First-principles data

TiCo3 (R-3m, no. 166) was studied in r²SCAN (remark: doubtful), where its energy of formation equals -0.17 eV per atom.